| crystal | system | method | remark | substitutional energy [eV] |
|---|---|---|---|---|
| fluorite-type AuAl<sub>2</sub> | vanadium on the gold site, 1 in 8 | GGA-PBEsol | doubtful | 3.0 |
| monoclinic As<sub>2</sub>Te<sub>3</sub> | platinum on the arsenic site (PtAs) (6-fold site), 1 in 12 | rVV10 | - | -0.4 |